DFT results

With PBEsol+D3, we obtain for BiSbSeTe$_2$ [Pm] (remark: doubtful: it includes the strain energy of another functional's geometry) an energy of formation of -0.23 eV per atom.